According to r2SCAN+rVV10 with HSE06 band edges, Fm-3m NdSe(100) on I-42m Ag2ZnSnS4(001) (remark: this method failed a lab check: a barrier's change between two metals on one substrate; 4f levels left out) has a Schottky barrier Φ_n of 0.16 eV and a Schottky barrier Φ_p of 1.16 eV. At the r2SCAN+rVV10 with HSE06 band edges level, Fe(110) on SnO2(110) (rutile structure) shows a Schottky barrier Φ_n of -0.35 eV. At the r2SCAN with HSE06 band edges level, 6H-SiC(0001) contacted by ScCo (remark: this method failed its lab check) shows a Schottky barrier Φ_n of 1.01 eV and a Schottky barrier Φ_p of 1.90 eV. At the r2SCAN+rVV10 with HSE06 band edges level, an orthorhombic CaAg(001) contact to ε-GaSe(0001) (remark: this method failed a lab check: a barrier's change between two metals on one substrate) shows a Schottky barrier Φ_n of 0.22 eV and a Schottky barrier Φ_p of 1.56 eV.